DFT results

CdPO3F [R-3] by r2SCAN+rVV10 => calculated density 4.33 g/cm^3, energy relative to competing phases 54 meV atom⁻¹, cohesive energy per atom 4.62 eV per atom